DFT results

With r2SCAN, we obtain for Ag3Ga4 in P-1, No. 2 a per-atom electron population of the occupied Ag(4d) states of 9.7, an occupied Ag 4d band center relative to the Fermi level of -5.39 eV, a per-atom electron population of the occupied Ga(4s) states of 1.3, an occupied Ga 4s band center relative to the Fermi level of -6.13 eV, a per-atom electron population of the occupied Ga(4p) states of 2.2 and an occupied Ga 4p band center relative to the Fermi level of -3.85 eV. Calculations on C15H14FNO2 in C2, No. 5 with r2SCAN+rVV10 yield a per-atom electron population of the occupied N(2p) states of 3.4, an occupied N 2p band centre relative to the VBM of -4.06 eV, a per-atom electron population of the occupied F(2p) states of 5.2 and an occupied F 2p band centre relative to the VBM of -6.57 eV. Calculations on SrTi4(AsO4)6 in R-3, No. 148 with r2SCAN yield a per-atom electron population of the occupied O(2p) states of 4.9 and an occupied O 2p band centre relative to the VBM of -2.12 eV. Calculations on C13H14ClNO2S2 in P21 with r2SCAN+rVV10 yield a per-atom electron population of the occupied C(2p) states of 2.7, an occupied C 2p band centre relative to the VBM of -4.94 eV, a per-atom electron population of the occupied H(1s) states of 0.7, an occupied H 1s band centre relative to the VBM of -5.41 eV, a per-atom electron population of the occupied O(2p) states of 4.7 and an occupied O 2p band centre relative to the VBM of -3.76 eV. With r2SCAN+U, we obtain for La2Ni2O5 in C2/c, No. 15 a per-atom electron population of the occupied O(2p) states of 4.9 and an occupied O 2p band centre relative to the VBM of -2.80 eV. Calculations on SrCuSn2 in Cmcm, No. 63 with r2SCAN yield a per-atom electron population of the occupied Cu(3d) states of 9.8, an occupied Cu 3d band center relative to the Fermi level of -3.29 eV, a per-atom electron population of the occupied Sn(5s) states of 1.6, an occupied Sn 5s band center relative to the Fermi level of -7.44 eV, a per-atom electron population of the occupied Sn(5p) states of 3.2 and an occupied Sn 5p band center relative to the Fermi level of -2.61 eV. With r2SCAN+U, we obtain for CuMgO2 in I4_1/amd, No. 141 a per-atom electron population of the occupied Cu(3d) states of 9.2, an occupied Cu 3d band centre relative to the VBM of -3.50 eV, a per-atom electron population of the occupied O(2p) states of 5.4 and an occupied O 2p band centre relative to the VBM of -2.80 eV. With r2SCAN, we obtain for MgRuGe in P4/nmm a per-atom electron population of the occupied Ru(4d) states of 7.7, an occupied Ru 4d band center relative to the Fermi level of -2.14 eV, a per-atom electron population of the occupied Ge(4s) states of 1.5, an occupied Ge 4s band center relative to the Fermi level of -8.90 eV, a per-atom electron population of the occupied Ge(4p) states of 3.3 and an occupied Ge 4p band center relative to the Fermi level of -3.19 eV. With r2SCAN, we obtain for Sr2MgRh4Ge3 in P-4m2, No. 115 a per-atom electron population of the occupied Rh(4d) states of 8.6, an occupied Rh 4d band center relative to the Fermi level of -2.56 eV, a per-atom electron population of the occupied Ge(4s) states of 1.5, an occupied Ge 4s band center relative to the Fermi level of -9.17 eV, a per-atom electron population of the occupied Ge(4p) states of 3.0 and an occupied Ge 4p band center relative to the Fermi level of -3.41 eV. Calculations on Cs4RbKAs2 in P-6m2, No. 187 with r2SCAN+rVV10 yield a per-atom electron population of the occupied As(4s) states of 1.8, an occupied As 4s band centre relative to the VBM of -8.40 eV, a per-atom electron population of the occupied As(4p) states of 4.8 and an occupied As 4p band centre relative to the VBM of -0.42 eV. With r2SCAN+rVV10, we obtain for ScSbTe in I4/mmm, No. 139 a per-atom electron population of the occupied Sc(3d) states of 1.8, an occupied Sc 3d band center relative to the Fermi level of -2.20 eV, a per-atom electron population of the occupied Sb(5s) states of 1.7, an occupied Sb 5s band center relative to the Fermi level of -9.43 eV, a per-atom electron population of the occupied Sb(5p) states of 3.5 and a per-atom electron population of the occupied Te(5s) states of 1.8. With r2SCAN, we obtain for YMgPt2Ga2 in P-3m1, No. 164 a per-atom electron population of the occupied Y(4d) states of 2.0, an occupied Y 4d band center relative to the Fermi level of -2.77 eV, a per-atom electron population of the occupied Pt(5d) states of 9.1, an occupied Pt 5d band center relative to the Fermi level of -3.63 eV, a per-atom electron population of the occupied Ga(4s) states of 1.3 and an occupied Ga 4s band center relative to the Fermi level of -6.99 eV.